First-principles data

Crystal	Case	Method	Remark	low-frequency dielectric constant for E ⊥ c, clamped cell	low-frequency dielectric constant for E ∥ c, clamped cell
Sc-doped wurtzite AlN with Sc on 50% of cation sites	(0001) film, -3% biaxial strain, one Al24Sc24N48 SQS	r2SCAN	not checked against measurements	9.94	13.19
GaN (wurtzite), Zn content 12.5% and W content 4.17% of cation sites	zero external stress, random alloy modelled by one Ga40Zn6W2N48 SQS	PBEsol	not checked against measurements	11.55	13.54
Sc-doped wurtzite GaN with Sc on 41.7% of cation sites	(0001) film, -1% biaxial strain, one Ga28Sc20N48 SQS	PBEsol	not checked against measurements	11.32	13.78
B-doped wurtzite GaN with B on 16.7% of cation sites	zero external stress, random alloy modelled by one Ga40B8N48 SQS	LDA	not checked against measurements	9.99	13.41
B-doped wurtzite Al0.75Sc0.25N with B on 8.33% of cation sites	(0001) film, +2% biaxial strain, one Al32Sc12B4N48 SQS	LDA	not checked against measurements	10.37	14.40
AlN (wurtzite), Zn content 16.7% and Si content 16.7% of cation sites	(0001) film, -2% biaxial strain, one Al32Zn8Si8N48 SQS	r2SCAN+rVV10	not checked against measurements	8.15	9.39
AlN (wurtzite), Be content 12.5% and Zr content 12.5% of cation sites	zero external stress, random alloy modelled by one Al36Be6Zr6N48 SQS	r2SCAN+rVV10	linear only in small fields	9.77	19.55
Lu-doped wurtzite GaN with Lu on 25% of cation sites	zero external stress, random alloy modelled by one Ga36Lu12N48 SQS	HSE06	not checked against measurements	10.00	12.13